Simulation summary

Within SevenNet-l3i5 (machine-learned potential), a zinc-for-copper substitution (ZnCu) in MgNi₂Cu₃ (No. 12) (1 out of 18) is found to have a substitution energy of -0.25 eV.

The (110) facet of Y₂Cu₂Ga (No. 65) (t_film = 7.7 Å) was studied in r²SCAN, where its calculated band gap equals 0.00 eV.